{"formula": "orthorhombic Cs2AgCuO4", "sg": "Amm2", "case": "neutral V_Cs (6-fold site), 32-atom cell, from the pure elements", "xc": "DFT-r2SCAN", "ΔE_f [eV]": 4.25}
{"formula": "NbW3S3Se5", "sg": "Pm", "case": "neutral S vacancy (site 3 of 3), 24-atom cell, from the pure elements", "xc": "r²SCAN+rVV10", "ΔE_f [eV]": 3.87}
{"formula": "tetragonal TiWPt2Si4", "sg": "P4/mmm", "case": "neutral V_Pt (next to 2 Pt, 8 Si and 4 W), 32-atom cell, from the pure elements", "xc": "r²SCAN+SOC", "ΔE_f [eV]": 1.62}
{"formula": "monoclinic Ga2Al3BAs6", "sg": "Pm", "case": "neutral V_Al (site 2 of 3), 24-atom cell, from the pure elements", "xc": "DFT-PBEsol", "ΔE_f [eV]": 3.04}
{"formula": "tetragonal BaLa3Ag4", "sg": "P4/mmm", "case": "neutral V_Ag, 32-atom cell, from the pure elements", "xc": "r²SCAN+SOC", "ΔE_f [eV]": 0.96}
{"formula": "rhombohedral Ba2RuAlO6", "sg": "R-3m", "case": "neutral Ru_Al (site 2 of 2), 40-atom cell, from the pure elements", "xc": "DFT-r2SCAN", "remark": "not the ground state; doubtful", "ΔE_f [eV]": 5.36}
{"formula": "MgCd3Zn2O6", "sg": "Pm", "case": "neutral Cd vacancy (site 3 of 3), 24-atom cell, from the pure elements", "xc": "DFT-PBEsol", "ΔE_f [eV]": 4.96}
{"formula": "Zr2TaWC4", "sg": "P2/m", "case": "neutral Zr vacancy (site 1 of 2), 32-atom cell, from the pure elements", "xc": "DFT-PBEsol", "ΔE_f [eV]": 5.90}
{"formula": "trigonal Ba6GaSb2", "sg": "P31m", "case": "neutral V_Sb, 27-atom cell, from the pure elements", "xc": "DFT-PBEsol", "ΔE_f [eV]": 3.27}
{"formula": "rhombohedral CoCu2Al4", "sg": "R-3m", "case": "neutral Al_Cu, 28-atom cell, from the pure elements", "xc": "r²SCAN+rVV10", "remark": "doubtful: it includes the strain energy of another functional's geometry", "ΔE_f [eV]": 0.40}
{"formula": "cubic TaNi3", "sg": "Pm-3n", "case": "neutral Ta_Ni, 32-atom cell, Ni-rich", "xc": "DFT-PBEsol", "ΔE_f [eV]": 2.50}
{"formula": "Sc4Al3N7", "sg": "Cm", "case": "neutral N vacancy (site 5 of 7), 42-atom cell, from the pure elements", "xc": "PET-OMat-S (machine-learned potential)", "ΔE_f [eV]": 3.79}
{"formula": "trigonal Ba3Sn2BiO9", "sg": "P-3m1", "case": "neutral V_Sn, 30-atom cell, from the pure elements", "xc": "MACE-MPA-0 (machine-learned potential)", "ΔE_f [eV]": 7.90}
{"formula": "rhombohedral Ti2GaC", "sg": "R-3m", "case": "neutral Ga_C, 28-atom cell, from the pure elements", "xc": "DFT-PBEsol", "ΔE_f [eV]": 4.68}
{"formula": "rock-salt InAs", "case": "neutral V_As, 32-atom cell, As-rich", "xc": "DFT-r2SCAN", "remark": "doubtful", "ΔE_f [eV]": -0.11}
{"formula": "tetragonal La2PdNi4Sb3", "sg": "P-4m2", "case": "neutral Ni_Sb (4-fold site), 30-atom cell, from the pure elements", "xc": "DFT-HSE06", "remark": "doubtful: it includes the strain energy of another functional's geometry", "ΔE_f [eV]": 3.40}